Formula  Space group  Case  Method  Formation energy with the Fermi level at midgap [eV]
orthorhombic GaMg$_2$SbN$_4$  Pmn2$_1$  interstitial hydrogen atom, under the most favorable growth conditions for the defect  r2SCAN with HSE06 band edges  0.56
orthorhombic CdYCsSe$_3$  Cmcm  zirconium incorporated on the yttrium sublattice, under the most favorable growth conditions for the defect  r2SCAN+rVV10 with HSE06 band edges  0.49